DFT results

Crystal & Symmetry & System & Theory & Result \\
\hline
VNbO$_{4}$ & Cmmm, no. 65 & under uniaxial strain of +1.2% in the [100] direction & DFT (PBEsol) & electronic density of states near the Fermi level (within about 0.2 eV) 0.537 states/eV per atom; spin polarization around the Fermi energy 81.25 %; highest spin magnetic moment among all atomic sites 1.463 Bohr magnetons; strain energy 2.027 meV per atom; axial stress under uniaxial loading (tensile positive) 5.440 GPa \\
wurtzite AlN & P6$_{3}$mc, no. 186 & -1.6% isotropic strain within the (0001) plane & AM05 & lowest zone-center optical phonon frequency (negative if imaginary) 225.8 1/cm \\